LaMoO<sub>4</sub> [Cmcm], (110) slab, 2 O termination above Mo by r2SCAN+U → moment within spheres of topmost atoms (Mo) 0.40 μB
Cu<sub>2</sub>(OH)<sub>3</sub>Cl (dicopper chloride trihydroxide) [P2<sub>1</sub>/m], (001) slab, Cl termination above H by r2SCAN+rVV10 → moment within spheres of topmost atoms (Cu) 0.69 μB